Computed values

| formula | symmetry | method | result |
|---|---|---|---|
| CsLi2AcSb2 | P-3m1 | r2SCAN+rVV10 | valence-band hole effective mass within the ab plane 0.34 m0; c-axis hole mass m_h,c 3.3 m0 |
| Fr5ClF4 | C2/m | r2SCAN+rVV10 | b-axis hole mass m_h,b 7.7 m0; hole effective mass at 7° from [10−1] 14 m0; hole effective mass at 11° from [101] 23 m0 |
| Rb2AuGaH6 | Cm | r2SCAN | hole effective mass at 10° from the c* axis 1.0 m0; hole effective mass m_h* at 10° from [100] 2.5 m0; b-axis hole mass m_h,b 3.5 m0 |
| CsKNa2I4 | P2/m | r2SCAN+rVV10 | effective hole mass m_h parallel to [101] 1.5 m0; b-axis hole mass m_h,b 3.1 m0; hole effective mass at 3° from [10−1] 4.2 m0 |
| C13H12F3IN2 | P-1 | r2SCAN+rVV10 | hole effective mass at 12° from [01−1] 10 m0; hole effective mass m_h* at 14° from [100] 21 m0 |
| Na6CoS4 | P63mc | r2SCAN | c-axis hole mass m_h,c 4.1 m0 |
| AuScSnSeS2 | Cmcm | r2SCAN | b-axis hole mass m_h,b 0.19 m0; hole effective mass along a 0.47 m0; c-axis hole mass m_h,c 2.7 m0 |
| AgCoAsO4 | I-4 | r2SCAN+U | valence-band hole effective mass within the ab plane 3.5 m0; c-axis hole mass m_h,c 16 m0 |
| K2TlDyI6 | R3 | r2SCAN+rVV10 | valence-band hole effective mass within the ab plane 1.9 m0; c-axis hole mass m_h,c 2.8 m0 |
| LaMgCrSnO6 | Pc | r2SCAN+U | hole effective mass at 23 degrees from the direction perpendicular to the bc plane 3.0 m0; b-axis hole mass m_h,b 3.0 m0; hole effective mass at 3° from [10−1] 4.0 m0 |
| CsErMnBr6 | P312 | r2SCAN+U+rVV10 | valence-band hole effective mass within the ab plane 6.1 m0; c-axis hole mass m_h,c 13 m0 |
| NaUI4Br2 | C2 | r2SCAN+U | hole effective mass at 3° from [101] 1.4 m0; b-axis hole mass m_h,b 4.9 m0; hole effective mass at 2° from [10−1] 8.8 m0 |
| C20H28N6O6 | P-1 | r2SCAN+rVV10 | hole effective mass at 13° from [1−10] 6.1 m0 |
| HgHfF6 | R-3 | r2SCAN | valence-band hole effective mass within the ab plane 2.3 m0; c-axis hole mass m_h,c 2.3 m0 |
| IrP2 | P21/c | r2SCAN | m_h* (17° from c) 0.28 m0; b-axis hole mass m_h,b 0.29 m0; hole effective mass at 17 degrees from the direction perpendicular to the bc plane 1.6 m0 |
| Sr7CaMn5Ti3O24 | Cm | r2SCAN+U | b-axis hole mass m_h,b 1.1 m0; hole effective mass along a 1.1 m0; c-axis hole mass m_h,c 26 m0 |
| K2Cu2ThTe4 | C2/m | r2SCAN+rVV10 | b-axis hole mass m_h,b 0.26 m0; hole effective mass along a 1.6 m0; effective mass of holes along c* 34 m0 |
| Rb3Nd2BiSe6 | C2/m | r2SCAN+rVV10 | b-axis hole mass m_h,b 1.2 m0; hole effective mass m_h* at 4° from [100] 1.3 m0; hole effective mass at 4° from the c* axis 10 m0 |
| NiTcI6 | P-31m | r2SCAN+U+rVV10 | valence-band hole effective mass within the ab plane 1.3 m0; c-axis hole mass m_h,c 1.3 m0 |
| YBiTe3 | P21/m | r2SCAN+rVV10 | hole effective mass at 17° from the c* axis 0.59 m0; b-axis hole mass m_h,b 0.80 m0; hole effective mass m_h* at 17° from [100] 1.1 m0 |
| Tl2AgFeF6 | R-3 | r2SCAN+U | valence-band hole effective mass within the ab plane 1.8 m0; c-axis hole mass m_h,c 2.0 m0 |
| LiSr2InBr6 | R3 | r2SCAN+rVV10 | valence-band hole effective mass within the ab plane 8.2 m0; c-axis hole mass m_h,c 3.2 m0 |
| RbHTe | Amm2 | r2SCAN+rVV10 | hole effective mass along a 0.62 m0; c-axis hole mass m_h,c 3.3 m0; b-axis hole mass m_h,b 3.4 m0 |
| CaSe2O6 | P21/c | r2SCAN | hole effective mass at 16 degrees from the direction perpendicular to the bc plane 2.2 m0; b-axis hole mass m_h,b 3.8 m0; m_h* (16° from c) 7.8 m0 |
| K3LuV2O8 | P21/m | r2SCAN | b-axis hole mass m_h,b 9.0 m0; hole effective mass at 33 degrees from the direction perpendicular to the bc plane 13 m0 |
| HfHTeBr | R3m | r2SCAN+rVV10 | valence-band hole effective mass within the ab plane 0.58 m0; c-axis hole mass m_h,c 1.6 m0 |
| CsCaTmCl6 | P312 | r2SCAN+rVV10 | valence-band hole effective mass within the ab plane 7.8 m0; c-axis hole mass m_h,c 11 m0 |
| C18H14O2S2 | P-1 | r2SCAN+rVV10 | hole effective mass at 34° from [1−1−1] 1.2 m0; hole effective mass at 34° from [111] 2.9 m0; m_h* (12° from c) 41 m0 |
| Rb2WO4 | C2/m | r2SCAN | hole effective mass at 20° from [101] 4.6 m0; hole effective mass at 9° from [10−1] 6.7 m0; b-axis hole mass m_h,b 11 m0 |
| C7H3KN2O6 | C2/c | r2SCAN+rVV10 | c-axis hole mass m_h,c 15 m0 |
| RbTlCdSe2 | C2/m | r2SCAN+rVV10 | m_h* (11° from c) 0.62 m0; hole effective mass at 11 degrees from the direction perpendicular to the bc plane 1.6 m0; b-axis hole mass m_h,b 3.7 m0 |
| Tl2Ag5F12 | P-1 | r2SCAN | hole effective mass at 15° from [11−1] 17 m0; hole effective mass at 26° from [1−1−1] 38 m0 |